DFT results

a-InGaZnO4 at a low density of 5.53 g/cm³, Ga atom (bonded to 4 O; 2.89 Å from the defect) at an O vacancy holding one H (charge +1; as H on metal; the missing O was bonded to 2 In and 1 Ga; nearest metals In at 2.0 Å, In at 2.2 Å, Ga at 2.9 Å, Ga at 3.1 Å and Zn at 3.2 Å)
functional: r²SCAN
remark: such values missed their lab check; a learned potential made the glass
⁷¹Ga quadrupole coupling constant (C_Q): 14.6 MHz
asymmetry parameter η of the electric field gradient tensor: 0.62